Calculated properties

a-GaZnO (Ga:Zn = 1:5), O atom (neighbours Zn at 1.90 Å (which has 4 O), Zn at 1.94 Å (3 O), Zn at 2.01 Å (4 O), Zn at 2.06 Å (3 O); 2.82 Å from the defect) at an O vacancy (charge 0; the missing O was bonded to 4 Zn; nearest metals Zn at 1.5 Å, Zn at 1.7 Å, Zn at 2.0 Å, Zn at 2.1 Å and Zn at 2.8 Å) by LAK with a full core hole on r2SCAN geometries (remark: such values missed their lab check; a learned potential made the glass) => ΔE_onset (O K-edge XAS, relative to the same atom without the defect) -0.18 eV, O K-edge absorption centroid shift relative to the same atom without the defect 0.00 eV
amorphous In-Ga oxide (In:Ga = 1:1), O atom (of a hydroxyl; neighbours Ga at 1.95 Å (which has 5 O), In at 2.16 Å (5 O); H at 0.975 Å; 0.98 Å from the defect) at interstitial H (charge +1; as a hydroxyl; nearest metals Ga at 2.4 Å, Ga at 2.4 Å, In at 2.8 Å, In at 2.9 Å and Ga at 3.0 Å) by r2SCAN with half a core hole (remark: such values missed their lab check; a learned potential made the glass; includes a lasting rearrangement of the glass) => ΔE_onset (O K-edge XAS, relative to the same atom without the defect) 1.51 eV, O K-edge absorption centroid shift relative to the same atom without the defect 1.32 eV
low-density a-InGaZnO4 (ρ = 4.75 g/cm³), O atom (neighbours Zn at 1.89 Å (which has 3 O), Zn at 1.96 Å (4 O), Zn at 2.00 Å (4 O), Zn at 2.04 Å (4 O); 2.74 Å from the defect) at an O vacancy (charge +2; the missing O was bonded to 1 In and 3 Zn; nearest metals Zn at 2.0 Å, Zn at 2.5 Å, In at 2.5 Å, Zn at 2.9 Å and Zn at 3.2 Å) by r2SCAN with a full core hole (remark: such values missed their lab check; a learned potential made the glass) => ΔE_onset (O K-edge XAS, relative to the same atom without the defect) 0.09 eV, O K-edge absorption centroid shift relative to the same atom without the defect -0.11 eV